Simulation summary

[r2SCAN] Ag (Fm-3m), interstitial N, most stable site, N next to 6 Ag: minimum N-Ag distance = 2.20 Å, separation of the nitrogen atom from the closest ideal N-neighboring silver lattice site = 2.05 Å